Compound & Symmetry & System & Method & Remark & Result \\
\hline
bixbyite In2O3 & Ia-3, #206 & N_O-V_In pair, charge +1, spin 1/2, on the In site with 6 O at a mean 2.19 Å, about C1 symmetry, nucleus: O with 1 N at 1.36 Å and 2 In at 2.30 to 2.33 Å, 1.36 Å from the atom with the most spin, mean of 2 alike & DD-PBE0 on HSE06 geometries & this charge is never the stable one & ¹⁷O A_iso -13.3 MHz; ¹⁷O dipolar hyperfine coupling T (A∥ = a_iso + 2T) -21.6 MHz; electric quadrupole interaction constant eQV_zz/h of O-17 -11.1 MHz; N↑ − N↓ in the atom's Voronoi cell 0.118 electrons \\
aqueous cleavage of the Ge-Ge bond of GeH(OH)2-GeH3 (a cluster model of germanium) by acid hydrolysis with H3O⁺ & - & 1 M etchant, 3 more waters treated explicitly, associative channel, distinct from the lowest-lying path found & ωB97M-V/SMD//B3LYP-D4 & this method missed its lab check; probably too high, as the hydronium must stay beside the bond; ωB97M-V's barriers for Ge and SiGe are far above those from measured etch rates & Gibbs free energy of activation ΔG‡ at 25 °C for the greatest climb from the reactants or any previously reached minimum 194.0 kJ mol⁻¹ \\